Calculated properties

Compound; Case; Theory; Remark; Average effective coordination number of O; Mean bond length around O [Å]
polar o-Hf0.5Zr0.5O2 with 6.25% of the cations replaced by Al and 1.56% of the O sites left vacant as compensation; polar-phase (111) in-plane lattice, ε∥ = -1%, this phase in its lowest-energy epitaxial orientation, single quasirandom Hf15Zr15Al2O63 supercell; r2SCAN+rVV10; -; 3.3; 2.107
antipolar orthorhombic (Pbca) Hf0.5Zr0.5O2 with Mg on 3.12% of the cation sites and compensating vacancies on 1.56% of the O sites; clamped to the polar phase's (111) plane at +3% biaxial strain, in its own lowest orientation, one quasi-random Zr16Hf15MgO63 cell; r2SCAN+rVV10; -; 3.4; 2.156
HfO2 in the orthorhombic Pbcn structure with 12.5% La and 12.5% Ta substitution on the cation sublattice; zero stress, one Hf24La4Ta4O64 special quasirandom structure (SQS); r2SCAN+rVV10; -; 2.8; 2.091
polar orthorhombic (Pca21) Hf0.5Zr0.5O2 with Er on 6.25% of the cation sites and compensating vacancies on 1.56% of the O sites; (001) film at 0% biaxial strain, one quasi-random Hf15Zr15Er2O63 cell; r2SCAN+rVV10; -; 3.4; 2.140
polar orthorhombic (Pca21) Hf0.5Zr0.5O2 with Ca on 6.25% of the cation sites and compensating vacancies on 3.12% of the O sites; (111) film at -2% biaxial strain, one quasi-random Hf15Zr15Ca2O62 cell; r2SCAN+rVV10; -; 3.4; 2.122
polar orthorhombic (Pca21) ZrO2 with La on 6.25% of the cation sites, Ga on 6.25% of the cation sites and compensating vacancies on 3.12% of the O sites; stress-free, one quasi-random Zr28La2Ga2O62 cell; r2SCAN+rVV10; the polar phase is strongly distorted; 3.2; 2.128
polar orthorhombic (Pca21) Hf0.5Zr0.5O2 with Ce on 12.5% of the cation sites; (111) film at -2% biaxial strain, one quasi-random Hf14Zr14Ce4O64 cell; r2SCAN+rVV10; -; 3.4; 2.140
tetragonal P42/nmc phase of Hf0.5Zr0.5O2 with W substituting on 6.25% of the cation sublattice, charge-balanced by vacancies on 3.12% of the cation sites; zero stress, one Zr15Hf14W2O64 special quasirandom structure (SQS); r2SCAN+rVV10; the tetragonal cell is distorted, and is tetragonal only on average; 3.0; 2.103